{"compound": "Fe on Ga's site with added H near the interface of Si3N4 on the polar faces of GaN", "system": "at a depth of 3.2 Å in GaN, measured from interface 1 between its Ga face (0001) and Si₃N₄", "method": "HSE06", "remark": "one site in one model; not checked against measurements", "binding energy (positive if bound) relative to interstitial H 4.9 Å into the GaN (Fermi level at the VBM of GaN) [eV]": -0.08}